Calculated properties

amorphous In-Ga-Zn oxide (In:Ga:Zn = 1:3:2), O atom (bonded to 1 In, 1 Ga and 1 Zn; 2.93 Å from the defect) at an O vacancy holding one H (charge -1; as H on metal; the missing O was bonded to 2 In and 1 Ga; nearest metals In at 1.4 Å, In at 1.8 Å, Ga at 2.3 Å, Zn at 3.4 Å and Zn at 3.4 Å) by DFT (r2SCAN) (remark: not checked against measurements; a learned potential made the glass; metals trap two of the electrons, and in HSE06 such forms are almost never as stable as charge +1; without the cell's charged background, about 0.2 eV higher per unit of positive charge; with the core hole its sign may differ) → initial-state O 1s binding energy relative to the average for oxygen in the defect-free film -0.24 eV, initial-state O 1s core-level binding energy shift relative to the same atom in the defect-free structure 0.08 eV
amorphous In2O3, O atom (bonded to 4 In; 3.88 Å from the defect) (the higher in shift of 2 such) at interstitial H (charge -1; as a hydroxyl; nearest metals In at 2.6 Å, In at 2.7 Å, In at 2.8 Å, In at 2.9 Å and In at 3.0 Å) by DFT (r2SCAN) (remark: not checked against measurements; a learned potential made the glass; metals trap two of the electrons, and in HSE06 such forms are almost never as stable as charge +1; includes a lasting rearrangement of the glass; without the cell's charged background, about 0.2 eV higher per unit of positive charge; with the core hole its sign may differ) → initial-state O 1s binding energy relative to the average for oxygen in the defect-free film 0.21 eV, initial-state O 1s core-level binding energy shift relative to the same atom in the defect-free structure 0.43 eV
a-GaZnO (Ga:Zn = 1:5), O atom (bonded to 4 Zn; 2.76 Å from the defect) at an O vacancy (charge 0; the missing O was bonded to 4 Zn; nearest metals Zn at 1.4 Å, Zn at 1.9 Å, Zn at 1.9 Å, Ga at 3.3 Å and Zn at 3.5 Å) by DFT (r2SCAN) (remark: not checked against measurements; a learned potential made the glass; with the core hole its sign may differ) → initial-state O 1s binding energy relative to the average for oxygen in the defect-free film 0.39 eV, initial-state O 1s core-level binding energy shift relative to the same atom in the defect-free structure 0.31 eV
a-InGaZnO (In:Ga:Zn = 1:2:1), O atom (bonded to 1 In and 2 Ga; 2.57 Å from the defect) at an O vacancy holding two H (charge 0; as two H on metals; the missing O was bonded to 1 In, 2 Ga and 1 Zn; nearest metals Zn at 1.9 Å, Ga at 2.0 Å, In at 2.2 Å, Ga at 3.0 Å and Ga at 3.2 Å) by DFT (r2SCAN) (remark: not checked against measurements; a learned potential made the glass; includes a lasting rearrangement of the glass; with the core hole its sign may differ) → initial-state O 1s binding energy relative to the average for oxygen in the defect-free film -0.17 eV, initial-state O 1s core-level binding energy shift relative to the same atom in the defect-free structure -0.04 eV
a-InGaZnO4 (cooling rate 270 K/ps), O atom (bonded to 1 In, 1 Ga and 2 Zn; 2.71 Å from the defect) at an O vacancy (charge 0; the missing O was bonded to 1 In, 1 Ga and 2 Zn; nearest metals Ga at 1.7 Å, In at 1.8 Å, Zn at 2.5 Å, Zn at 2.6 Å and Ga at 3.4 Å) by DFT (r2SCAN) (remark: not checked against measurements; a learned potential made the glass; with the core hole its sign may differ) → initial-state O 1s binding energy relative to the average for oxygen in the defect-free film 0.90 eV, initial-state O 1s core-level binding energy shift relative to the same atom in the defect-free structure 0.06 eV
Ga2O3 in the amorphous state, O atom (bonded to 3 Ga; 3.56 Å from the defect) at an O vacancy holding two H (charge +2; as one H on metal and a hydroxyl; the missing O was bonded to 3 Ga; nearest metals Ga at 1.8 Å, Ga at 1.9 Å, Ga at 2.4 Å, Ga at 3.1 Å and Ga at 3.5 Å) by DFT (r2SCAN) (remark: not checked against measurements; a learned potential made the glass; without the cell's charged background, about 0.2 eV higher per unit of positive charge; with the core hole its sign may differ) → initial-state O 1s binding energy relative to the average for oxygen in the defect-free film 1.15 eV, initial-state O 1s core-level binding energy shift relative to the same atom in the defect-free structure 0.29 eV
a-InGaZnO (In:Ga:Zn = 10:1:1), O atom (neighbours Ga at 1.93 Å (which has 4 O), In at 2.02 Å (5 O), In at 2.09 Å (5 O); 2.4 Å from the defect) at an O vacancy holding two H (charge 0; as two H on metals; the missing O was bonded to 2 In, 1 Ga and 1 Zn; nearest metals Ga at 2.2 Å, Zn at 2.2 Å, In at 2.2 Å, In at 2.3 Å and In at 3.6 Å) by DFT (r2SCAN) (remark: not checked against measurements; a learned potential made the glass; with the core hole its sign may differ) → initial-state O 1s binding energy relative to the average for oxygen in the defect-free film -0.22 eV, initial-state O 1s core-level binding energy shift relative to the same atom in the defect-free structure -0.32 eV
amorphous In-Ga-Zn oxide (In:Ga:Zn = 3:1:1), O atom (bonded to 2 In and 1 Ga; 3.08 Å from the defect) at an O vacancy holding two H (charge +2; as one H on metal and a hydroxyl; the missing O was bonded to 2 In and 2 Zn; nearest metals In at 2.0 Å, Zn at 2.2 Å, In at 2.4 Å, Zn at 2.7 Å and Zn at 3.1 Å) by DFT (r2SCAN) (remark: not checked against measurements; a learned potential made the glass; without the cell's charged background, about 0.2 eV higher per unit of positive charge; with the core hole its sign may differ) → initial-state O 1s binding energy relative to the average for oxygen in the defect-free film 0.35 eV, initial-state O 1s core-level binding energy shift relative to the same atom in the defect-free structure 0.06 eV
a-InZnO (In:Zn = 1:3), O atom (bonded to 1 In and 3 Zn; to 1 In and 4 Zn without the defect; 2.61 Å from the defect) at an O vacancy (charge +2; the missing O was bonded to 1 In and 4 Zn; nearest metals Zn at 2.0 Å, Zn at 2.0 Å, In at 2.3 Å, Zn at 2.8 Å and Zn at 2.9 Å) by DFT (r2SCAN) (remark: not checked against measurements; a learned potential made the glass; without the cell's charged background, about 0.2 eV higher per unit of positive charge; with the core hole its sign may differ) → initial-state O 1s binding energy relative to the average for oxygen in the defect-free film 0.04 eV, initial-state O 1s core-level binding energy shift relative to the same atom in the defect-free structure -0.05 eV
a-InGaZnO (In:Ga:Zn = 4:2:3), O atom (bonded to 2 In and 1 Ga; 3.13 Å from the defect) at an O vacancy (charge 0; the missing O was bonded to 1 In, 1 Ga and 1 Zn; nearest metals Ga at 1.5 Å, Zn at 1.6 Å, In at 2.1 Å, In at 3.2 Å and In at 3.4 Å) by DFT (r2SCAN) (remark: not checked against measurements; a learned potential made the glass; with the core hole its sign may differ) → initial-state O 1s binding energy relative to the average for oxygen in the defect-free film -0.11 eV, initial-state O 1s core-level binding energy shift relative to the same atom in the defect-free structure 0.10 eV
amorphous In-Ga-Zn oxide (In:Ga:Zn = 2:1:2), O atom (bonded to 1 Ga and 3 Zn; 2.94 Å from the defect) at interstitial H (charge -1; as H on metal; nearest metals Zn at 1.5 Å, Zn at 1.9 Å, Zn at 2.3 Å, In at 2.7 Å and Zn at 3.3 Å) by DFT (r2SCAN) (remark: not checked against measurements; a learned potential made the glass; usually not the lowest form at this charge; includes a lasting rearrangement of the glass; without the cell's charged background, about 0.2 eV higher per unit of positive charge; with the core hole its sign may differ) → initial-state O 1s binding energy relative to the average for oxygen in the defect-free film 0.27 eV, initial-state O 1s core-level binding energy shift relative to the same atom in the defect-free structure 0.07 eV
a-InGaZnO (In:Ga:Zn = 1:3:6), O atom (bonded to 1 In and 2 Zn; 3.71 Å from the defect) at interstitial H (charge +1; as a hydroxyl; nearest metals Ga at 2.4 Å, Zn at 2.6 Å, Zn at 2.7 Å, Zn at 2.8 Å and Ga at 3.2 Å) by DFT (r2SCAN) (remark: not checked against measurements; a learned potential made the glass; without the cell's charged background, about 0.2 eV higher per unit of positive charge; with the core hole its sign may differ) → initial-state O 1s binding energy relative to the average for oxygen in the defect-free film -0.30 eV, initial-state O 1s core-level binding energy shift relative to the same atom in the defect-free structure -0.03 eV
a-InGaZnO (In:Ga:Zn = 4:1:1), O atom (bonded to 2 In and 2 Zn; 3.15 Å from the defect) at an O vacancy (charge 0; the missing O was bonded to 1 In, 1 Ga and 2 Zn; nearest metals Ga at 1.6 Å, In at 1.7 Å, Zn at 2.4 Å, Zn at 2.5 Å and Zn at 3.5 Å) by DFT (r2SCAN) (remark: not checked against measurements; a learned potential made the glass; with the core hole its sign may differ) → initial-state O 1s binding energy relative to the average for oxygen in the defect-free film 0.49 eV, initial-state O 1s core-level binding energy shift relative to the same atom in the defect-free structure 0.17 eV
a-InGaO (In:Ga = 3:1), O atom (bonded to 3 In and 1 Ga; to 2 In and 1 Ga without the defect; 3.52 Å from the defect) at interstitial H (charge -1; as a hydroxyl; nearest metals In at 2.7 Å, In at 2.7 Å, In at 2.7 Å, Ga at 2.8 Å and In at 3.2 Å) by DFT (r2SCAN) (remark: not checked against measurements; a learned potential made the glass; metals trap two of the electrons, and in HSE06 such forms are almost never as stable as charge +1; includes a lasting rearrangement of the glass; without the cell's charged background, about 0.2 eV higher per unit of positive charge; with the core hole its sign may differ) → initial-state O 1s binding energy relative to the average for oxygen in the defect-free film -0.25 eV, initial-state O 1s core-level binding energy shift relative to the same atom in the defect-free structure 0.02 eV
a-InGaZnO (In:Ga:Zn = 5:1:6), O atom (bonded to 3 In and 1 Zn; 2.61 Å from the defect) at an O vacancy (charge +2; the missing O was bonded to 2 In and 2 Zn; nearest metals Zn at 2.0 Å, Zn at 2.4 Å, In at 2.4 Å, In at 2.7 Å and Zn at 3.0 Å) by DFT (r2SCAN) (remark: not checked against measurements; a learned potential made the glass; without the cell's charged background, about 0.2 eV higher per unit of positive charge; with the core hole its sign may differ) → initial-state O 1s binding energy relative to the average for oxygen in the defect-free film 0.42 eV, initial-state O 1s core-level binding energy shift relative to the same atom in the defect-free structure 0.41 eV
a-InGaZnO (In:Ga:Zn = 2:1:1), O atom (bonded to 4 In; 3.63 Å from the defect) at an O vacancy holding one H (charge +1; as H on metal; the missing O was bonded to 1 In and 2 Ga; nearest metals Ga at 1.8 Å, In at 2.0 Å, Ga at 2.7 Å, Zn at 3.2 Å and In at 3.3 Å) by DFT (r2SCAN) (remark: not checked against measurements; a learned potential made the glass; without the cell's charged background, about 0.2 eV higher per unit of positive charge; with the core hole its sign may differ) → initial-state O 1s binding energy relative to the average for oxygen in the defect-free film 0.11 eV, initial-state O 1s core-level binding energy shift relative to the same atom in the defect-free structure 0.04 eV
amorphous In-Ga-Zn oxide (In:Ga:Zn = 3:1:2), O atom (neighbours Zn at 1.95 Å (which has 5 O), In at 2.05 Å (5 O), In at 2.05 Å (5 O); 2.61 Å from the defect) at an O vacancy holding one H (charge +1; as H on metal; the missing O was bonded to 3 In; nearest metals In at 2.0 Å, In at 2.3 Å, In at 2.5 Å, Zn at 3.6 Å and In at 3.7 Å) by DFT (r2SCAN) (remark: not checked against measurements; a learned potential made the glass; without the cell's charged background, about 0.2 eV higher per unit of positive charge; with the core hole its sign may differ) → initial-state O 1s binding energy relative to the average for oxygen in the defect-free film -0.76 eV, initial-state O 1s core-level binding energy shift relative to the same atom in the defect-free structure -0.67 eV
a-InGaZnO (In:Ga:Zn = 1:1:4), O atom (of a hydroxyl; neighbours Zn at 1.96 Å (which has 4 O), Zn at 1.99 Å (5 O), In at 2.21 Å (4 O); H at 0.979 Å; 0.98 Å from the defect) at interstitial H (charge -1; as a hydroxyl; nearest metals Zn at 2.4 Å, Zn at 2.6 Å, Zn at 2.6 Å, Ga at 2.7 Å and In at 2.7 Å) by DFT (r2SCAN) (remark: not checked against measurements; a learned potential made the glass; the structure isn't a minimum in HSE06; it may ionize in a larger cell; metals trap two of the electrons, and in HSE06 such forms are almost never as stable as charge +1; without the cell's charged background, about 0.2 eV higher per unit of positive charge; with the core hole its sign may differ) → initial-state O 1s binding energy relative to the average for oxygen in the defect-free film 0.18 eV, initial-state O 1s core-level binding energy shift relative to the same atom in the defect-free structure 0.39 eV
a-InGaZnO (In:Ga:Zn = 2:1:3), O atom (bonded to 1 In and 3 Zn; 3.24 Å from the defect) at interstitial H (charge -1; as H on metal; nearest metals In at 1.8 Å, In at 2.5 Å, In at 2.9 Å, In at 3.2 Å and Zn at 3.3 Å) by DFT (r2SCAN) (remark: not checked against measurements; a learned potential made the glass; usually not the lowest form at this charge; without the cell's charged background, about 0.2 eV higher per unit of positive charge; with the core hole its sign may differ) → initial-state O 1s binding energy relative to the average for oxygen in the defect-free film 0.23 eV, initial-state O 1s core-level binding energy shift relative to the same atom in the defect-free structure 0.20 eV
a-InZnO (In:Zn = 1:1), O atom (bonded to 2 In and 2 Zn; 3.11 Å from the defect) at an O vacancy (charge +2; the missing O was bonded to 1 In and 3 Zn; nearest metals Zn at 1.9 Å, In at 2.1 Å, Zn at 2.2 Å, Zn at 3.1 Å and Zn at 3.2 Å) by DFT (r2SCAN) (remark: not checked against measurements; a learned potential made the glass; without the cell's charged background, about 0.2 eV higher per unit of positive charge; with the core hole its sign may differ) → initial-state O 1s binding energy relative to the average for oxygen in the defect-free film 0.10 eV, initial-state O 1s core-level binding energy shift relative to the same atom in the defect-free structure 0.18 eV
amorphous In-Ga oxide (In:Ga = 1:1), O atom (bonded to 1 In and 2 Ga; 3.32 Å from the defect) at an O vacancy (charge 0; the missing O was bonded to 3 In and 1 Ga; nearest metals Ga at 1.8 Å, In at 1.8 Å, In at 2.2 Å, In at 2.5 Å and Ga at 3.3 Å) by DFT (r2SCAN) (remark: not checked against measurements; a learned potential made the glass; with the core hole its sign may differ) → initial-state O 1s binding energy relative to the average for oxygen in the defect-free film -0.22 eV, initial-state O 1s core-level binding energy shift relative to the same atom in the defect-free structure -0.23 eV
amorphous In-Ga-Zn oxide (In:Ga:Zn = 1:4:1), O atom (bonded to 1 In and 2 Ga; 2.69 Å from the defect) at an O vacancy holding one H (charge +1; as H on metal; the missing O was bonded to 1 In and 2 Ga; nearest metals Ga at 1.7 Å, Ga at 1.9 Å, In at 2.2 Å, Ga at 3.4 Å and In at 3.4 Å) by DFT (r2SCAN) (remark: not checked against measurements; a learned potential made the glass; without the cell's charged background, about 0.2 eV higher per unit of positive charge; with the core hole its sign may differ) → initial-state O 1s binding energy relative to the average for oxygen in the defect-free film 0.38 eV, initial-state O 1s core-level binding energy shift relative to the same atom in the defect-free structure 0.16 eV
a-InZnO (In:Zn = 1:2), O atom (neighbours Zn at 1.91 Å (which has 4 O), Zn at 1.98 Å (5 O), In at 2.07 Å (6 O), Zn at 2.12 Å (5 O)), non-defective cell, melt-quench realization 2 by DFT (r2SCAN) (remark: not checked against measurements; a learned potential made the glass) → initial-state O 1s binding energy relative to the average for oxygen in the defect-free film -0.32 eV
a-InGaO (In:Ga = 1:5), O atom (bonded to 2 In and 2 Ga; 3.66 Å from the defect) at an O vacancy (charge +2; the missing O was bonded to 3 Ga; nearest metals Ga at 2.0 Å, Ga at 2.1 Å, Ga at 2.5 Å, In at 3.0 Å and Ga at 3.3 Å) by DFT (r2SCAN) (remark: not checked against measurements; a learned potential made the glass; without the cell's charged background, about 0.2 eV higher per unit of positive charge; with the core hole its sign may differ) → initial-state O 1s binding energy relative to the average for oxygen in the defect-free film 0.06 eV, initial-state O 1s core-level binding energy shift relative to the same atom in the defect-free structure -0.02 eV
a-InGaZnO (In:Ga:Zn = 1:1:2), O atom (neighbours Zn at 1.94 Å (which has 4 O), Zn at 2.10 Å (5 O), In at 2.18 Å (5 O), In at 2.30 Å (6 O)), non-defective cell, melt-quench realization 3 by DFT (r2SCAN) (remark: not checked against measurements; a learned potential made the glass) → initial-state O 1s binding energy relative to the average for oxygen in the defect-free film 0.07 eV
a-InGaZnO (In:Ga:Zn = 5:1:3), O atom (bonded to 2 In and 2 Zn; 3.12 Å from the defect) at an O vacancy (charge 0; the missing O was bonded to 1 Ga and 2 Zn; nearest metals Ga at 1.6 Å, Zn at 1.7 Å, Zn at 1.7 Å, Zn at 3.0 Å and Zn at 3.2 Å) by DFT (r2SCAN) (remark: not checked against measurements; a learned potential made the glass; with the core hole its sign may differ) → initial-state O 1s binding energy relative to the average for oxygen in the defect-free film 0.16 eV, initial-state O 1s core-level binding energy shift relative to the same atom in the defect-free structure -0.09 eV
a-InGaZnO (In:Ga:Zn = 3:2:1), O atom (bonded to 1 In, 1 Ga and 1 Zn; 2.73 Å from the defect) at an O vacancy holding two H (charge 0; as two H on metals; the missing O was bonded to 2 In and 1 Zn; nearest metals In at 2.0 Å, Zn at 2.3 Å, In at 2.4 Å, Ga at 2.8 Å and Ga at 3.4 Å) by DFT (r2SCAN) (remark: not checked against measurements; a learned potential made the glass; with the core hole its sign may differ) → initial-state O 1s binding energy relative to the average for oxygen in the defect-free film -0.85 eV, initial-state O 1s core-level binding energy shift relative to the same atom in the defect-free structure 0.03 eV